Calculated properties

| formula | symmetry | method | result |
|---|---|---|---|
| Sr6CuAg2 | C2/m | r2SCAN | daylight through a 10 nm film 59 %; width of hyperbolic range 0.00 eV; mean interband ε2 from 800 to 2500 nm 34 |
| SrRh2O4 | Pnma | r2SCAN | mean Bader charge (Sr) 1.58 e; mean Bader charge (Rh) 1.31 e; mean Bader charge (O) -1.05 e |
| Bi5Rh2O12 | C2/m | r2SCAN | electrons per atom (filled shells, O 2p) 4.9; band centre from the Fermi level (filled shells, O 2p) -3.65 eV |
| Sr2Pd3SnGe4 | P-4m2 | r2SCAN | unscreened plasma energy of free electrons 4.29 eV; least unscreened plasma energy over polarisations 2.88 eV; lowest plasmon 13.02 eV; plasmonic quality −ε1/ε2 at 633 nm 0.36; sunlight absorbed by an opaque piece 41 %; daylight through a 10 nm film 34 % |
| Mo3Mn3B4 | Amm2 | r2SCAN | mean Bader basin volume (Mo) 12.6 Å³; mean Bader basin volume (Mn) 9.9 Å³; mean Bader basin volume (B) 8.8 Å³ |
| La2Ag2GeSi | P-6m2 | r2SCAN | absorption of a small sphere in water (400 to 700 nm) 17 μm²/μm³; absorption of a small sphere in water (700 to 1350 nm) 4.3 μm²/μm³ |
| SrAu4Al2 | I4/mmm | r2SCAN | interband ε2 (3 eV) 9.7; interband ε2 (5 eV) 5.2 |
| CsRbPdCl4 | Pmmm | r2SCAN+rVV10 | volume 33.7 Å³ per atom |
| LaMgAgIn | F-43m | r2SCAN | mean Bader basin volume (La) 23.6 Å³; mean Bader basin volume (Mg) 8.6 Å³; mean Bader basin volume (Ag) 30.8 Å³; mean Bader basin volume (In) 36.9 Å³ |
| Pd4Cu3Ga | I4/mmm | r2SCAN | mean Bader basin volume (Pd) 15.8 Å³; mean Bader basin volume (Cu) 11.0 Å³; mean Bader basin volume (Ga) 11.2 Å³ |
| Sr4Hf3O10 | Cmce | r2SCAN | electrons per atom (filled shells, Hf 5d) 1.8; band centre from the valence band top (filled shells, Hf 5d) -2.70 eV; electrons per atom (filled shells, O 2p) 5.1; band centre from the valence band top (filled shells, O 2p) -1.58 eV |
| C13H18N4O2S | P-1 | r2SCAN+rVV10 | distance to the next valence band 0.07 eV |